{"compound": "hexagonal FeGeNi", "method": "DFT-PBE", "magnetization M [μB per atom]": 0.79}
{"compound": "CuFe2NiPt4", "space_group": "Pmma, no. 51", "system": "superlattice, 2/2 stacking", "method": "PW91", "magnetization M [μB per atom]": 1.11}